Calculated properties

Within HSE06 on r²SCAN geometries, an O atom (bonded to 1 In and 3 Zn; 3.38 Å from the defect) at interstitial H (charge +1; as a hydroxyl; nearest metals In at 2.6 Å, In at 2.7 Å, Zn at 3.0 Å, Zn at 3.6 Å and Zn at 3.8 Å) in InGaZnO4 in a low-density amorphous state at 4.75 g/cm³ (remark: such values missed their lab check; a learned potential made the glass) is found to have a quadrupole coupling C_Q of ¹⁷O of -3.41 MHz.
Within LAK on r²SCAN geometries, an O atom (bonded to 2 In and 1 Zn; 3.72 Å from the defect) at an O vacancy holding one H (charge +1; as H on metal; the missing O was bonded to 1 In, 1 Ga and 1 Zn; nearest metals Ga at 1.7 Å, Zn at 2.1 Å, In at 2.1 Å, In at 3.6 Å and In at 3.8 Å) in amorphous In-Ga-Zn oxide (In:Ga:Zn = 2:1:1) (remark: such values missed their lab check; a learned potential made the glass) is found to have a quadrupole coupling C_Q of ¹⁷O of 4.69 MHz.
An O atom (bonded to 2 In and 2 Zn; 2.87 Å from the defect) at an O vacancy holding one H (charge +1; as H on metal; the missing O was bonded to 3 In and 1 Zn; nearest metals Zn at 2.0 Å, In at 2.2 Å, In at 2.2 Å, In at 2.7 Å and Zn at 3.3 Å) in a-InZnO (In:Zn = 1:1) was studied in HSE06 on r²SCAN geometries (remark: such values missed their lab check; a learned potential made the glass; the sign means little, as η is near 1), where its quadrupole coupling C_Q of ¹⁷O equals 1.16 MHz.
An O atom (bonded to 1 Ga and 2 Zn; 2.62 Å from the defect) at interstitial H (charge +1; as a hydroxyl; nearest metals Zn at 2.5 Å, Zn at 2.5 Å, Zn at 2.5 Å, In at 2.6 Å and Zn at 3.1 Å) in amorphous In-Ga-Zn oxide (In:Ga:Zn = 1:3:6) was studied in r2SCAN (remark: such values missed their lab check; a learned potential made the glass), where its quadrupole coupling C_Q of ¹⁷O equals 4.95 MHz and its field-gradient asymmetry η equals 0.54.
An O atom (bonded to 2 In and 1 Ga; 3.90 Å from the defect) at interstitial H (charge -1; as a hydroxyl; nearest metals Ga at 2.4 Å, Ga at 2.5 Å, In at 2.7 Å, In at 2.7 Å and Ga at 2.7 Å) in amorphous In-Ga oxide (In:Ga = 1:1) was studied in r2SCAN (remark: such values missed their lab check; a learned potential made the glass; metals trap two of the electrons, and in HSE06 such forms are almost never as stable as charge +1; includes a lasting rearrangement of the glass), where its quadrupole coupling C_Q of ¹⁷O equals 5.63 MHz and its field-gradient asymmetry η equals 0.25.
An O atom (bonded to 3 In at 2.03 to 2.23 Å) in amorphous In-Ga-Zn oxide (In:Ga:Zn = 5:1:6) (defect-free, quenched sample 2) was studied in HSE06 on r²SCAN geometries (remark: such values missed their lab check; a learned potential made the glass), where its quadrupole coupling C_Q of ¹⁷O equals 5.67 MHz.
Within r2SCAN, an O atom (bonded to 1 In, 1 Ga and 1 Zn; 3.60 Å from the defect) at an O vacancy (charge +2; the missing O was bonded to 2 Ga and 1 Zn; nearest metals Zn at 2.2 Å, Ga at 2.3 Å, Ga at 2.3 Å, Ga at 3.0 Å and Ga at 3.2 Å) in amorphous indium gallium zinc oxide with an atomic ratio of In:Ga:Zn = 1:2:1 (remark: such values missed their lab check; a learned potential made the glass) is found to have a quadrupole coupling C_Q of ¹⁷O of 4.31 MHz and a field-gradient asymmetry η of 0.78.
Within HSE06 on r²SCAN geometries, an O atom (bonded to 4 In at 2.11 to 2.34 Å) in a-InGaO (In:Ga = 3:1) (pristine structure from quench run 3) (remark: such values missed their lab check; a learned potential made the glass) is found to have a quadrupole coupling C_Q of ¹⁷O of 1.61 MHz.
Within HSE06 on r²SCAN geometries, an O atom (bonded to 4 In at 2.05 to 2.33 Å) in amorphous In-Ga-Zn oxide (In:Ga:Zn = 2:2:1) (defect-free, quenched sample 6) (remark: such values missed their lab check; a learned potential made the glass) is found to have a quadrupole coupling C_Q of ¹⁷O of 2.35 MHz.
An O atom (bonded to 3 In and 1 Zn at 1.98 to 2.23 Å) in amorphous indium gallium zinc oxide with an atomic ratio of In:Ga:Zn = 3:1:2 (pristine structure from quench run 2) was studied in LAK on r²SCAN geometries (remark: such values missed their lab check; a learned potential made the glass), where its quadrupole coupling C_Q of ¹⁷O equals 1.19 MHz.
An O atom (bonded to 3 In and 1 Zn at 1.99 to 2.28 Å) in a-InZnO (In:Zn = 2:1) (pristine structure from quench run 2) was studied in r2SCAN (remark: such values missed their lab check; a learned potential made the glass), where its quadrupole coupling C_Q of ¹⁷O equals -0.96 MHz and its field-gradient asymmetry η equals 0.20.
Within r2SCAN, an O atom (bonded to 3 Zn; to 4 Zn without the defect; 2.41 Å from the defect) at an O vacancy holding one H (charge +1; as H on metal; the missing O was bonded to 2 Ga and 1 Zn; nearest metals Ga at 1.7 Å, Zn at 2.9 Å, Ga at 3.0 Å, Zn at 3.4 Å and Zn at 3.4 Å) in a-GaZnO (Ga:Zn = 1:2) (remark: such values missed their lab check; a learned potential made the glass) is found to have a quadrupole coupling C_Q of ¹⁷O of 3.30 MHz and a field-gradient asymmetry η of 0.62.
An O atom (bonded to 3 In; to 4 In without the defect; 3.90 Å from the defect) at an O vacancy holding one H (charge -1; as H on metal; the missing O was bonded to 2 In and 1 Ga; nearest metals Ga at 2.0 Å, In at 2.7 Å, In at 3.0 Å, In at 3.1 Å and In at 3.4 Å) in amorphous indium gallium zinc oxide with an atomic ratio of In:Ga:Zn = 10:1:1 was studied in HSE06 on r²SCAN geometries (remark: such values missed their lab check; a learned potential made the glass; it may ionize in a larger cell; metals trap two of the electrons, and in HSE06 such forms are almost never as stable as charge +1; includes a lasting rearrangement of the glass), where its quadrupole coupling C_Q of ¹⁷O equals 6.57 MHz.
An O atom (bonded to 3 In and 1 Zn at 2.07 to 2.34 Å) in amorphous indium gallium zinc oxide with an atomic ratio of In:Ga:Zn = 5:1:3 (pristine structure from quench run 2) was studied in r²SCAN with semicore states (remark: such values missed their lab check; a learned potential made the glass), where its quadrupole coupling C_Q of ¹⁷O equals 4.03 MHz.